rev-vdW-DF2 predicts that a neutral Tl vacancy (site 2 of 2) in AuSbTl (Pna2<sub>1</sub>, no. 33) (periodic cell with 24 atoms) has a mean density of states in a window of roughly ±0.4 eV centred on E<sub>F</sub> of 0.332 states/eV per atom.
DFT (r2SCAN) gives ordered Hf<sub>0.125</sub>Zr<sub>0.875</sub>N (C2/m, no. 12) a mean density of states in a window of roughly ±0.4 eV centred on E<sub>F</sub> of 0.326 states/eV per atom.
HISS gives a neutral Y vacancy (next to 1 As, 2 P and 3 Se) in AsPSe<sub>2</sub>Y<sub>4</sub> (P2/m, no. 10) (periodic cell with 32 atoms) a mean density of states in a window of roughly ±0.4 eV centred on E<sub>F</sub> of 0.235 states/eV per atom.
DFT (r2SCAN) predicts that 6R-TaSe2 (R3m) has a mean density of states in a window of roughly ±0.4 eV centred on E<sub>F</sub> of 0.535 states/eV per atom.
DFT (PBEsol) predicts that a neutral Pd vacancy in Heusler ErInPd<sub>2</sub> (periodic cell with 32 atoms) (remark: doubtful: the run may have ended in a false, metastable or unconverged electronic or spin state) has a mean density of states in a window of roughly ±0.4 eV centred on E<sub>F</sub> of 1.773 states/eV per atom.
DFT (PBEsol) predicts that a neutral Pd-on-Sn antisite in AgPd<sub>2</sub>Sn (P4/mmm, no. 123) (periodic cell with 32 atoms) has a mean density of states in a window of roughly ±0.4 eV centred on E<sub>F</sub> of 0.390 states/eV per atom.
AM05 gives Sc4BiTe3 (Cmmm) a mean density of states in a window of roughly ±0.4 eV centred on E<sub>F</sub> of 0.721 states/eV per atom.
DFT (r2SCAN) gives a neutral Te-on-P antisite in CoPTe (Pmn2<sub>1</sub>, no. 31) (periodic cell with 24 atoms) a mean density of states in a window of roughly ±0.4 eV centred on E<sub>F</sub> of 0.342 states/eV per atom.
rev-vdW-DF2 gives Cu3AsSe4 (I-42m) a mean density of states in a window of roughly ±0.4 eV centred on E<sub>F</sub> of 0.487 states/eV per atom.
hybrid DFT (HSE06) predicts that Co<sub>3</sub>Fe<sub>2</sub>Ni<sub>2</sub> (Cm, no. 8) has a mean density of states in a window of roughly ±0.4 eV centred on E<sub>F</sub> of 0.450 states/eV per atom, an electron spin polarization in an energy window around E<sub>F</sub> of -52.55 % and a largest single-site spin moment (m<sub>max</sub>) of 3.114 Bohr magnetons.
DFT (r2SCAN) predicts that Sb substituting for Au in Ti3AuH3 (Pm-3n) (1 in 4) has a mean density of states in a window of roughly ±0.4 eV centred on E<sub>F</sub> of 0.497 states/eV per atom.
DFT (PBEsol) predicts that Ni substituting for Zn in SrZnGa (P63/mmc) (1 in 8) has a mean density of states in a window of roughly ±0.4 eV centred on E<sub>F</sub> of 0.673 states/eV per atom.
GAM gives In<sub>2</sub>S<sub>4</sub>Sc (C2/m, no. 12) a mean density of states in a window of roughly ±0.4 eV centred on E<sub>F</sub> of 0.478 states/eV per atom.
DFT (LDA) gives substitutional Zn on the Ag site in AgCuHf<sub>2</sub> (P4mm, no. 99) (1 of 8 replaced) a mean density of states in a window of roughly ±0.4 eV centred on E<sub>F</sub> of 0.519 states/eV per atom.
SOGGA gives Ag<sub>5</sub>Cu<sub>3</sub> (P4/mmm, no. 123) a mean density of states in a window of roughly ±0.4 eV centred on E<sub>F</sub> of 0.296 states/eV per atom.
r2SCAN+D3(BJ)-ATM+SOC gives Cu substituting for In in Pd3In (Pm-3m) (12.5% Cu) a mean density of states in a window of roughly ±0.4 eV centred on E<sub>F</sub> of 0.760 states/eV per atom.